DFT results

Formula, Space group, Case, Theory, Remark, ³¹P Fermi contact hyperfine constant [MHz], Axial hyperfine parameter b of phosphorus-31 (with A∥ = a + 2b) [MHz]
zinc-blende GaP, F-43m, "Ga antisite on the P site (GaP), charge -1, spin 1/2, about Cs symmetry, nucleus: P with 4 Ga at 2.35 to 2.41 Å, 3.78 Å from the atom with the most spin, mean of 2 alike", HSE06, the isotropic part lacks core polarization, 64.7, 15.4
cubic InP, F-43m, "H in an interstitial position paired with the P vacancy (H_i–V_P), charge +1, spin 1/2, about Cs symmetry, nucleus: P with 4 In at 2.56 Å, 6.54 Å from the atom with the most spin", DD-PBE0 on HSE06 geometries, this charge is never the stable one; the isotropic part lacks core polarization, 30.0, 4.41